Computed values

Within r2SCAN+rVV10//rev-vdW-DF2, dissociation of the RhO(1,3-cyclohexadiene) adsorbate into Rh(1,3-cyclohexadiene)* and O* on Rh(100) (chd: 1,3-cyclohexadiene) (remark: this method puts whole depositions too far uphill) is found to have a reaction energy (each species adsorbed separately) of -0.09 eV. The reaction Si-O + NH3 → Si-NH2 + H-O of one molecule with one Si-O bond in Y2Si2O7 in the amorphous state (min. found across such bonds) was studied in r2SCAN+rVV10 (remark: this method missed its lab check on reaction energies; a learned potential made the glass; the search is unsure in glasses with a metal), where its reaction energy (from the free gas and the empty glass, negative if favourable) equals -0.02 eV. Within RPBE//rev-vdW-DF2, the reaction Ta(NH2)Cp(CO)2* → TaCp(CO)2* + NH2* on N-terminated ε-TaN(10-11) (remark: this method puts whole depositions too far uphill; a pose with a barely broken bond is lower) is found to have a reaction energy (each species adsorbed separately) of -0.86 eV. Within r2SCAN+rVV10//rev-vdW-DF2, the bond-breaking step SiIOH* → OH* + SiI* on the Mo/Si-terminated (110) slab of tetragonal MoSi2 (remark: not checked against measurements) is found to have a reaction energy (each species adsorbed separately) of 0.17 eV. Within optB88-vdW//rev-vdW-DF2, the reaction Al(CH3CH(CH2)CH3)* + H* → Al* + CH3CH(CH3)CH3* on Al/Cu-terminated θ-CuAl2(101) (remark: this method puts whole depositions too far uphill) is found to have a reaction energy (each species adsorbed separately) of -0.19 eV. Within r2SCAN+rVV10, the reaction O-H* + O-TiCl3* → (O)2TiCl2* + HCl (later ligand exchange; following O-H* + TiCl4 → O-TiCl3* + HCl; the grafted Ti is bonded to one O and one OH of the surface) on amorphous InGaZnO4 with 6.9 OH per nm² (1.16 nm² cell) (remark: not checked against measurements; one patch of a glass that a learned potential made) is found to have a reaction energy (to the separated products) of 0.91 eV, a reaction energy (to the adsorbed products, before desorption) of 0.51 eV and a desorption energy of the gaseous product of 0.40 eV. the reaction NH3* + I* → NH2* + HI* on Al-terminated D023-ZrAl3(110) was studied in RPBE//rev-vdW-DF2 (remark: not checked against measurements), where its reaction energy (each species adsorbed separately) equals 1.09 eV. CH3CC(a) → CH2CC(a) + H(a) on CoSi2(110)-Co/Si was studied in r2SCAN+rVV10//rev-vdW-DF2 (remark: not checked against measurements), where its reaction energy (each species adsorbed separately) equals 0.24 eV. C2H4* → 2 CH2* on Hf/N-terminated HfN(100) was studied in rev-vdW-DF2 (remark: not checked against measurements), where its reaction energy (each species adsorbed separately) equals 0.79 eV. HCOOH* → COOH* + H* on Mo(110) precovered with 2.7 CH2CHCH2/nm² (lateral cell area: 1.12 nm²) was studied in optB88-vdW//rev-vdW-DF2 (remark: not checked against measurements), where its reaction energy (each species adsorbed separately) equals -0.49 eV. the surface step acac* → CH3C(O)CHC(CH2)O* + H* on the Al-terminated NiAl(100) surface (acac: acetylacetonate) was studied in r2SCAN+rVV10//rev-vdW-DF2 (remark: not checked against measurements), where its reaction energy (each species adsorbed separately) equals -0.97 eV. Within RPBE//r2SCAN+rVV10, the etch step *Zr + *NH2 + HF(g) → *Zr-F + NH3(g) (HF turning NH2 into NH3; once the site has reacted with 2 HF) on clean ZrN(100) (A = 1.36 nm² per surface cell) (remark: not checked against measurements; its electronic state is in doubt) is found to have a reaction energy (from the separated reactants to the adsorbed products, before desorption) of -1.83 eV. Within r2SCAN+rVV10//rev-vdW-DF2, the loss of one H atom from adsorbed CH2OH to the Ir(100) surface, leaving HCHO* and H* (remark: not checked against measurements) is found to have a reaction energy (each species adsorbed separately) of -0.53 eV. Within RPBE//rev-vdW-DF2, the elementary step CCHCHCCHC* → CCHCHC* + CHC* on RuAl(110) with mixed Al/Ru termination (remark: not checked against measurements) is found to have a reaction energy (each species adsorbed separately) of -0.12 eV. Within HSE06-D3(BJ)//r2SCAN+rVV10, the reaction O-Al(iBu)2* + H2O → O-Al(iBu)(OH)* + isobutane (co-reactant's ligand exchange; following O-H* + Al(iBu)3 → O-Al(iBu)2* + isobutane; the grafted Al is bonded to one O and one OH of the surface) on hydroxylated α-cristobalite SiO2(101) (single silanols, 4.9 OH/nm²) (lateral cell size 1.63 nm²) (remark: not checked against measurements) is found to have a reaction energy (from the separated reactants to the separated products) of -1.01 eV, a reaction energy (from the separated reactants to the separated products, at the best site found) of -1.75 eV, a reaction energy (from the separated reactants to the adsorbed products, before desorption) of -1.38 eV and a desorption energy of the gaseous product of 0.37 eV. Within r2SCAN+rVV10//rev-vdW-DF2, the reaction Co(tmeda)(C2H5)Cl* → Co(tmeda)(C2H4)Cl* + H* on Co(0001) (tmeda: tetramethylethylenediamine) (remark: this method puts whole depositions too far uphill; a bond is so stretched that an adsorbate may be little more than its pieces; its magnetic state may differ from rev-vdW-DF2's) is found to have a reaction energy (each species adsorbed separately) of -0.64 eV. Within optB88-vdW//rev-vdW-DF2, the surface reaction SiF2CH3_ads → CH3_ads + SiF2_ads over Pt(111) (remark: not checked against measurements) is found to have a reaction energy (each species adsorbed separately) of -0.32 eV. The reaction H(g) + H* → H2(g) (abstraction by a radical) at a surface Si atom at a step's edge on H-covered 4H-SiC(000-1) with bilayer steps (2.62 nm² cell) was studied in ωB97M-V//r2SCAN+rVV10 with a CCSD(T) cluster correction (remark: not checked against measurements), where its reaction energy (from the separated reactants to the separated products) equals -0.62 eV, its reaction energy (from the separated reactants to the adsorbed products, before desorption) equals -0.70 eV and its desorption energy of the gaseous product equals 0.08 eV. Within rev-vdW-DF2, the reaction H2* + Br* → HBr* + H* on Si-terminated ZrSi2(021) (axes c < a < b) (remark: not checked against measurements) is found to have a reaction energy (each species adsorbed separately) of 1.05 eV. Within r2SCAN+rVV10, the reaction Al-N + H2S → Al-SH + H-N of one molecule with one Al-N bond in AlN in the amorphous state (one typical site: 1.97 Å bond, attacked Al with 4 N neighbors, leaving N with 4 Al neighbors, angles to the bond 89°, 107° and 112°) (remark: this method missed its lab check on reaction energies; a learned potential made the glass; other bonds change too; the search is unsure in glasses with a metal; the molecule falls apart with no barrier) is found to have a reaction energy (from the free gas and the empty glass, negative if favourable) of 4.44 eV. The reaction Hf-O + HBr → Hf-Br + H-O of one molecule with one Hf-O bond in Hf2Si2O5N2 in the amorphous state (for one typical Hf–O bond of length 2.09 Å, Hf bound to 5 O and 2 N, departing O bound to 3 Hf, Hf–O–Hf angles of 99° and 132° to this bond) was studied in rev-vdW-DF2 on r2SCAN+rVV10 geometries (remark: the same calculation in r2SCAN+rVV10 missed its lab check on reaction energies; a learned potential made the glass; other bonds change too; the search is unsure in glasses with a metal; the molecule splits at another bond first; the attacked bond doesn't fully break), where its reaction energy (from the free gas and the empty glass, negative if favourable) equals 1.87 eV. the reaction AlH(iPr-amd)* → Al(iPr-amd)* + H* on Al/Cu-terminated η2-CuAl(001) (axes b < c < a) (iPr-amd: N,N'-diisopropylacetamidinate) was studied in rev-vdW-DF2 (remark: this method puts whole depositions too far uphill), where its reaction energy (each species adsorbed separately) equals 0.71 eV. The etch step (*N)3Si(NH2) + HF(g) + NH3(g) → (*N)2SiF(NH2) + *NH + NH3(g) (HF breaking the Si-N back bond, with NH3 as the proton's relay) on amorphous Si3N4 with NH2 and NH surface densities of 4.3 and 4.3 nm⁻² (Si site with initial Si-N bond lengths of 1.73, 1.73, 1.79 and 1.79 Å, cleavage of the 1.79 Å bond, 1.16 nm² surface cell) was studied in rev-vdW-DF2//r2SCAN+rVV10 (remark: not checked against measurements; one patch of a glass that a learned potential made; one site of one small amorphous model; the product has a lower form; the surface is metastable, as it has a lower form), where its reaction energy (from the separated reactants to the separated products, at the best site found) equals -1.90 eV. the reaction SiCl3CH2CHCH2* → CH2CHCH2* + SiCl3* on Ni/Si-terminated NiSi(010) (axes b < a < c) was studied in r2SCAN+rVV10//rev-vdW-DF2 (remark: not checked against measurements), where its reaction energy (each species adsorbed separately) equals -0.35 eV.